We ran r2SCAN+rVV10 on AgBi2O3F [P21/m] and found that its specific isochoric heat capacity c_v at T = 298 K is 0.259 J g⁻¹ K⁻¹. We ran r2SCAN + spin-orbit coupling on n-type conduction in O7Sr2Ta2 [Fd-3m, cubic] and found that its maximum power factor per unit relaxation time (PF/τ) for Seebeck magnitudes ≥ 100 μV/K at 300 K is 8.6 ×10¹⁰ W/(m K² s).